Formula, System, Theory, Remark, Result
bare W(110), "reaction HfCl4 → HfCl3* + Cl* at a full inhibitor layer of 1-octanethiol (bound by OctSH → C8H17S* + ½ H2; 6.1 per nm²), 1.48 nm² cell, gas at 10 Pa", transition-state theory on optB88-vdW//r²SCAN+rVV10, not checked against measurements; a higher saddle may lie on the way; an unconfirmed saddle; with estimated vibrations, "kB T² d ln k/dT for the reaction from the adsorbed state at 250 °C 3.67 eV; log10[k(250 °C)/s⁻¹] for the adsorbed precursor state reacting -24.1; log10(k_rev/s⁻¹) at 250 °C 10.5; log10 of the forward turnover frequency in s⁻¹ at 250 °C, neglecting the reverse reaction -33.7"
amorphous MoO3 with 4.1 × 10¹⁴ OH/cm² (model of Mo native oxide), "reaction Mo(C6H6)2 → C12H11Mo* + H* (by C-H scission, and then H2O leaves to the gas, taking the surface's OH with it), supercell area 1.46 nm², p_gas = 10 Pa", transition-state theory on optB88-vdW//r²SCAN+rVV10, r2SCAN+rVV10 missed its lab check on sticking probabilities; a higher saddle may lie on the way; a lower path may exist; a structure isn't fully relaxed; its electronic state is in doubt; one patch of a glass that a learned potential made; other bonds change too; the path was followed in a higher electronic state, kB T² d ln k/dT for the reaction from the adsorbed state at 250 °C 0.97 eV; log10[k(250 °C)/s⁻¹] for the adsorbed precursor state reacting 6.1; log10(k_rev/s⁻¹) at 250 °C 11.0; log10 γ (γ = reaction probability per collision) at 250 °C 0.0
wurtzite CoO(0001) with 5.7 bridging OH per nm² (a model of cobalt's native oxide), "reaction Ru(EtCp)2 → C14H17Ru* + H* (by C-H scission, and then H2O leaves to the gas; Ru(EtCp)2 = bis(ethylcyclopentadienyl)ruthenium) at a full inhibitor layer of (dimethylamino)trimethylsilane (bound by SiMe3(NMe2) + H* → SiC3H9* + C2H7N; 2.8 per nm²), less one molecule per cell,, 1.40 nm² cell, gas at 10 Pa", transition-state theory on optB88-vdW//r²SCAN+rVV10, not checked against measurements; this method nearly closes the oxide's gap; with estimated vibrations, kB T² d ln k/dT for the reaction from the adsorbed state at 250 °C 0.77 eV; log10[k(250 °C)/s⁻¹] for the adsorbed precursor state reacting 5.1; log10(k_rev/s⁻¹) at 250 °C 11.5; Arrhenius activation energy for desorption of the gaseous product at 250 °C 0.49 eV; log10 k_des (k_des in s⁻¹) for the gaseous product at 250 °C 12.4; log10 γ (γ = reaction probability per collision) at 250 °C -2.8
TiN(100) (clean surface), "reaction C2H2N3* + H2 → triazole + H* at a full inhibitor layer of 1,2,4-triazole (bound by triazole → C2H2N3* + ½ H2; 5.6 per nm²), supercell area 1.78 nm², p_gas = 10 Pa", transition-state theory on r²SCAN+rVV10, this method missed its lab check on layers' densities and losses; a higher saddle may lie on the way; the top comes before the co-reactant splits, kB T² d ln k/dT for the reaction from the adsorbed state at 250 °C 1.16 eV; log10 of the prefactor of the reaction from the adsorbed state in s⁻¹ at 250 °C 11.3; log10[k(250 °C)/s⁻¹] for the adsorbed precursor state reacting 0.1; log10(k_rev/s⁻¹) at 250 °C 10.7; log10 γ (γ = reaction probability per collision) at 250 °C -16.9
amorphous HfO2 with 6.7×10¹⁴ OH/cm², "reaction O-H* + Hf(NMe2)4 → O-Hf(NMe2)3* + HNMe2 (Hf(NMe2)4 = tetrakis(dimethylamido)hafnium) at a full inhibitor layer of isopropanol (bound by iPrOH + OH* → C3H7O* + H2O; 5.0 per nm²), less one molecule per cell,, supercell area 1.19 nm², p_gas = 10 Pa", transition-state theory on HSE06-D3(BJ)//r²SCAN+rVV10, not checked against measurements; one patch of a glass that a learned potential made; with estimated vibrations, kB T² d ln k/dT for the reaction from the adsorbed state at 250 °C 2.62 eV; log10[k(250 °C)/s⁻¹] for the adsorbed precursor state reacting -15.3; log10(k_rev/s⁻¹) at 250 °C 9.5; log10 γ (γ = reaction probability per collision) at 250 °C -28.3
amorphous Al2O3 with 7.2×10¹⁴ OH/cm², "reaction O-H* + InCp → O-In* + CpH (InCp = (cyclopentadienyl)indium) at a full inhibitor layer of aniline (bound by aniline + OH* → C6H6N* + H2O; 4.5 per nm²), supercell area 1.11 nm², p_gas = 10 Pa", transition-state theory on HSE06-D3(BJ)//r²SCAN+rVV10, not checked against measurements; one patch of a glass that a learned potential made; the slab has a lower form; with estimated vibrations, kB T² d ln k/dT for the reaction from the adsorbed state at 250 °C 1.91 eV; log10[k(250 °C)/s⁻¹] for the adsorbed precursor state reacting -5.9; log10(k_rev/s⁻¹) at 250 °C -2.3; log10 γ (γ = reaction probability per collision) at 250 °C -19.6
amorphous SiO2 with 4.1 OH per nm², "reaction O-[C10H23Si]* + Ru(EtCp)2 → O-Ru(EtCp)* + [C10H23Si]EtCp (Ru(EtCp)2 = bis(ethylcyclopentadienyl)ruthenium) at a full inhibitor layer of (dimethylamino)dimethyl(octyl)silane (bound by SiMe2(nOct)(NMe2) + H* → SiC10H23* + C2H7N; 2.8 per nm²), 1.45 nm² cell, gas at 10 Pa", transition-state theory on HSE06-D3(BJ)//r²SCAN+rVV10, "not checked against measurements; a structure isn't fully relaxed; from a constrained structure, not a true saddle; one patch of a glass that a learned potential made; the slab has a lower form; with estimated vibrations", kB T² d ln k/dT for the reaction from the adsorbed state at 250 °C 5.90 eV; log10[k(250 °C)/s⁻¹] for the adsorbed precursor state reacting -45.8; log10 γ (γ = reaction probability per collision) at 250 °C -54.7
bare Ru(0001), "reaction HfCp2Me2 → C12H15Hf* + H* (by C-H scission; HfCp2Me2 = bis(cyclopentadienyl)dimethylhafnium) at a full inhibitor layer of bis(dimethylamino)dimethylsilane (bound by SiMe2(NMe2)2 → SiC6H17N2* + ½ H2; 1.9 per nm²), less one molecule per cell,, 1.57 nm² cell, gas at 10 Pa", transition-state theory on optB88-vdW//r²SCAN+rVV10, not checked against measurements; with estimated vibrations, kB T² d ln k/dT for the reaction from the adsorbed state at 250 °C 0.43 eV; log10[k(250 °C)/s⁻¹] for the adsorbed precursor state reacting 8.9; log10(k_rev/s⁻¹) at 250 °C 4.7; log10 γ (γ = reaction probability per collision) at 250 °C 0.0
clean Rh(111), "reaction MoCl5 → MoCl4* + Cl* at a full inhibitor layer of butanethiol (bound by BuSH → C4H9S* + ½ H2; 7.0 per nm²), less one molecule per cell,, supercell area 0.99 nm², p_gas = 10 Pa", transition-state theory on r²SCAN+rVV10, "not checked against measurements; an inhibitor lifts off the surface, over an unknown barrier; each molecule is taken to wait as the bound ion; from a constrained structure, not a true saddle; includes a rearrangement of the surface; r2SCAN+rVV10's magnetism here may be an artefact; the adsorbed precursor is ionized, so this holds only at about one per cell; the inhibitors move aside, over an unknown barrier; the reference layer relaxed to a lower form; the top may be a constrained point on the way into the layer; with estimated vibrations", kB T² d ln k/dT for the reaction from the adsorbed state at 400 °C 3.11 eV; log10 of the prefactor of the reaction from the adsorbed state in s⁻¹ at 400 °C 12.2; log10[k(400 °C)/s⁻¹] for the adsorbed precursor state reacting -11.1
bare Cu(100), "reaction Ru(EtCp)2 → C14H17Ru* + H* (by C-H scission; Ru(EtCp)2 = bis(ethylcyclopentadienyl)ruthenium) at a full inhibitor layer of (dimethylamino)trimethylsilane (bound by SiMe3(NMe2) → SiC5H14N* + ½ H2; 2.0 per nm²), less one molecule per cell,, 1.01 nm² cell, gas at 10 Pa", transition-state theory on rev-vdW-DF2//r²SCAN+rVV10, not checked against measurements; crowded by its periodic images; with estimated vibrations, kB T² d ln k/dT for the reaction from the adsorbed state at 250 °C 1.03 eV; log10[k(250 °C)/s⁻¹] for the adsorbed precursor state reacting 3.7
a-Ta2O5 (4.7 OH nm⁻²) bearing O-Ru(cymene)(chd·H)* from O-H* + Ru(cymene)(chd) → O-Ru(cymene)(chd·H)*, "reaction Ru(cymene)(chd·H)* + H2 → RuH(cymene)* + chd·H2, supercell area 1.27 nm², p_gas = 10 Pa", transition-state theory on r²SCAN+rVV10, not checked against measurements; a higher saddle may lie on the way; a lower path may exist; one patch of a glass that a learned potential made; other bonds change too; the saddle may be that of another motion; the slab has a lower form, kB T² d ln k/dT for the reaction from the adsorbed state at 250 °C 1.05 eV; log10 of the prefactor of the reaction from the adsorbed state in s⁻¹ at 250 °C 11.8; log10[k(250 °C)/s⁻¹] for the adsorbed precursor state reacting 1.7; log10(k_rev/s⁻¹) at 250 °C 8.6; log10 γ (γ = reaction probability per collision) at 250 °C -11.3
2×1 reconstruction of Si(100) with one OH and one H coadsorbed on each dimer and OH at the same end of every dimer in a row, "reaction O-[C3H9Si]* + Hf(NMe2)4 → O-Hf(NMe2)3* + [C3H9Si]NMe2 (Hf(NMe2)4 = tetrakis(dimethylamido)hafnium) at a full inhibitor layer of (dimethylamino)trimethylsilane (bound by SiMe3(NMe2) + H* → SiC3H9* + C2H7N; 3.4 per nm²), supercell area 1.18 nm², p_gas = 10 Pa", transition-state theory on HSE06-D3(BJ)//r²SCAN+rVV10, "not checked against measurements; from a constrained structure, not a true saddle; with estimated vibrations", kB T² d ln k/dT for the reaction from the adsorbed state at 250 °C 4.49 eV; log10[k(250 °C)/s⁻¹] for the adsorbed precursor state reacting -33.4; log10 γ (γ = reaction probability per collision) at 250 °C -47.6
"bare CoSi2(111), ending in a Si-Co-Si trilayer", "reaction [C6H5N]H* + Hf(NMe2)4 → [C6H5N]Hf(NMe2)3* + HNMe2 (Hf(NMe2)4 = tetrakis(dimethylamido)hafnium) at a full inhibitor layer of aniline (bound by aniline → C6H6N* + H*; 3.6 per nm²), less one molecule per cell,, 1.10 nm² cell, gas at 10 Pa", transition-state theory on rev-vdW-DF2//r²SCAN+rVV10, not checked against measurements; an unconfirmed saddle; the true top may be higher; with estimated vibrations, kB T² d ln k/dT for the reaction from the adsorbed state at 250 °C 0.70 eV; log10[k(250 °C)/s⁻¹] for the adsorbed precursor state reacting 0.7; log10 γ (γ = reaction probability per collision) at 250 °C -11.7
a-Si3N4 surface at coverages of 4.3 nm⁻² for F and 4.3 nm⁻² for NH, "reaction Ru(PhEt)(Et-chd) → Ru(PhEt)* + Et-chd (Ru(PhEt)(Et-chd) = (1-ethyl-1,4-cyclohexadiene)(ethylbenzene)ruthenium), supercell area 1.16 nm², p_gas = 10 Pa", transition-state theory on ωB97M-V//r²SCAN+rVV10, "r2SCAN+rVV10 missed its lab check on sticking probabilities; a higher saddle may lie on the way; a lower path may exist; an approximate top, which may be no true saddle; crowded by its periodic images; its edge-sharing tetrahedra may be unusually reactive; one patch of a glass that a learned potential made; the slab has a lower form", kB T² d ln k/dT for the reaction from the adsorbed state at 250 °C 2.10 eV; log10[k(250 °C)/s⁻¹] for the adsorbed precursor state reacting -6.4
bare TiSi2 (C54) (001), "reaction C6H6N* + H2O → aniline + OH* at a full inhibitor layer of aniline (bound by aniline → C6H6N* + H*; 4.5 per nm²), supercell area 1.57 nm², p_gas = 10 Pa", transition-state theory on optB88-vdW//r²SCAN+rVV10, r2SCAN+rVV10 missed its lab check on layers' densities and losses; a higher saddle may lie on the way; a lower path may exist; the saddle may be that of another motion; the slab has a lower form, kB T² d ln k/dT for the reaction from the adsorbed state at 250 °C 0.86 eV; log10[k(250 °C)/s⁻¹] for the adsorbed precursor state reacting 4.3; log10(k_rev/s⁻¹) at 250 °C 5.8; log10 γ (γ = reaction probability per collision) at 250 °C -8.1
Mo(110) with a (2×1) array of threefold-coordinated O adatoms at a coverage of 0.5 ML, "reaction Ru(EtCp)2 → C14H17Ru* + H* (by C-H scission, on the surface's metal atoms; Ru(EtCp)2 = bis(ethylcyclopentadienyl)ruthenium) at a full inhibitor layer of (dimethylamino)trimethylsilane (bound by SiMe3(NMe2) → SiC3H9* + C2H6N*; 1.1 per nm²), supercell area 1.82 nm², p_gas = 10 Pa", transition-state theory on rev-vdW-DF2//r²SCAN+rVV10, "not checked against measurements; an unconfirmed saddle; the inhibitors move aside, over an unknown barrier; with estimated vibrations", kB T² d ln k/dT for the reaction from the adsorbed state at 250 °C 1.23 eV; log10[k(250 °C)/s⁻¹] for the adsorbed precursor state reacting 1.6; log10(k_rev/s⁻¹) at 250 °C 10.3; log10 γ (γ = reaction probability per collision) at 250 °C -10.1
Ge(100)-(2×1):H with one H per dimer atom, "reaction Ge-H* + SiCl4 → Ge-Cl* + SiHCl3, supercell area 1.28 nm², p_gas = 10 Pa", transition-state theory on optB88-vdW//r²SCAN+rVV10, r2SCAN+rVV10 missed its lab check on sticking probabilities, kB T² d ln k/dT for the reaction from the adsorbed state at 250 °C 1.32 eV; log10[k(250 °C)/s⁻¹] for the adsorbed precursor state reacting -0.5; log10(k_rev/s⁻¹) at 250 °C -0.8; log10 γ (γ = reaction probability per collision) at 250 °C -13.1
disordered RuO2 on Ru(0001) with an OH density of 3.8 nm⁻² (ruthenium native-oxide model), "reaction C4H12NOSi* + H2 → C4H13NOSi + H* at a full inhibitor layer of bis(dimethylamino)dimethylsilane (bound by SiMe2(NMe2)2 + H* → SiC4H12N* + C2H7N; 1.9 per nm²), supercell area 1.57 nm², p_gas = 10 Pa", transition-state theory on rev-vdW-DF2//r²SCAN+rVV10, r2SCAN+rVV10 missed its lab check on layers' densities and losses; its electronic state is in doubt; one patch of a glass that a learned potential made; the reference surface relaxed to a lower form; the surface rearranged as it relaxed, kB T² d ln k/dT for the reaction from the adsorbed state at 250 °C 0.28 eV; log10[k(250 °C)/s⁻¹] for the adsorbed precursor state reacting 9.0; log10(k_rev/s⁻¹) at 250 °C 6.9; Arrhenius activation energy for desorption of the gaseous product at 250 °C 1.21 eV; log10 k_des (k_des in s⁻¹) for the gaseous product at 250 °C 7.6; log10 γ (γ = reaction probability per collision) at 250 °C -4.5
"Cu2O(100) with 5.6 bridging OH per nm² (a model of copper's native oxide), carrying the product of O-H* + CoCp2 → O-Co(C5H5)* + CpH", "reaction Co(C5H5)* + H2 → CoH(C5H5)* + H* (with that H on an atom that held the fragment), supercell area 1.43 nm², p_gas = 10 Pa", transition-state theory on optB88-vdW//r²SCAN+rVV10, not checked against measurements; a bond of the adsorbed molecule is much longer than in the gas; a spin crossing wasn't calculated; the precursor's own reaction is doubtful, "kB T² d ln k/dT for the reaction from the adsorbed state at 250 °C 0.68 eV; log10[k(250 °C)/s⁻¹] for the adsorbed precursor state reacting 6.4; log10 of the forward turnover frequency in s⁻¹ at 250 °C, neglecting the reverse reaction -2.7"